formula	symmetry	system	method	remark	result
CaC$_6$	P6$_3$/mmc	neutral calcium interstitial ($\mathrm{Ca_{i}}$), calculated in a cell of 42 atoms	SCAN+rVV10	doubtful: the cell, or its vacuum, may be too small for this result	DOS near E$_F$ (about ±0.4 eV) 0.171 states/eV per atom
ZrS	P4/nmm	Mg substituting for Zr, 5% Mg	DFT (LDA)	-	DOS near E$_F$ (about ±0.4 eV) 0.574 states/eV per atom
Nb2Rh9Zn	P4/mmm	Ti substituting for Nb, 25% Ti	DFT (r2SCAN)	-	DOS near E$_F$ (about ±0.4 eV) 0.803 states/eV per atom
LTO La$_2$NiO$_4$	-	scandium on the lanthanum site ($\mathrm{Sc_{La}}$), 12.5% Sc doping	DFT (PBEsol)	doubtful	DOS near E$_F$ (about ±0.4 eV) 0.200 states/eV per atom; spin polarisation of the electronic states near the Fermi level -12.17 %; net μ$_{spin}$ per cell 1.977 Bohr magnetons; maximum atom-resolved spin moment 1.268 Bohr magnetons
Ti4Al	C2/c	Tl substituting for Al, 1 in 6	DFT (PBEsol)	doubtful: the average over energy may be far from the value at the Fermi level itself, and can even change the other way	DOS near E$_F$ (about ±0.4 eV) 1.285 states/eV per atom
CaMgIn	I4/mmm	cadmium on the magnesium site ($\mathrm{Cd_{Mg}}$), 1 out of 10	DFT (LDA)	-	DOS near E$_F$ (about ±0.4 eV) 0.612 states/eV per atom
NaPd$_3$Si$_2$	Imm2	neutral silicon vacancy ($\mathrm{V_{Si}}$) (site 1 of 2), calculated in a cell of 36 atoms	DFT (PBEsol)	-	DOS near E$_F$ (about ±0.4 eV) 0.285 states/eV per atom
Cr3Si-type triniobium aluminide	-	lutetium on the niobium site ($\mathrm{Lu_{Nb}}$), 16.7% Lu doping	MVS	-	DOS near E$_F$ (about ±0.4 eV) 1.101 states/eV per atom
Ba3CaRu2O9	P-3m1	Hf substituting for Ba (site 1 of 2), 1 in 6	hybrid DFT (HSE06)	-	DOS near E$_F$ (about ±0.4 eV) 0.302 states/eV per atom
TaRuP	Pnma	neutral phosphorus on the ruthenium site ($\mathrm{P_{Ru}}$), calculated in a cell of 24 atoms	hybrid DFT (HSE06)	-	DOS near E$_F$ (about ±0.4 eV) 0.306 states/eV per atom
La2CrIr3P4	P-4m2	neutral La vacancy, 30-atom cell	DFT (r2SCAN)	not the ground state	DOS near E$_F$ (about ±0.4 eV) 0.404 states/eV per atom; spin polarisation of the electronic states near the Fermi level 3.89 %; maximum atom-resolved spin moment 3.018 Bohr magnetons
ZrNbN2	P63mc	neutral Zr-on-Nb antisite, 32-atom cell	WC	-	DOS near E$_F$ (about ±0.4 eV) 0.368 states/eV per atom
Nb$_2$CN	P$\bar{6}$m2	-	MS1	-	DOS near E$_F$ (about ±0.4 eV) 0.482 states/eV per atom
Ba2La4Sb3O2	I4/mmm	neutral O vacancy, 33-atom cell	DFT (r2SCAN)	-	DOS near E$_F$ (about ±0.4 eV) 0.501 states/eV per atom
VZrCN	R$\bar{3}$m	-	DFT (LDA)	-	DOS near E$_F$ (about ±0.4 eV) 0.476 states/eV per atom
Mg4RhAg	P4/mmm	Zn substituting for Ag, 1 in 4	DFT (PBEsol)	doubtful	DOS near E$_F$ (about ±0.4 eV) 0.329 states/eV per atom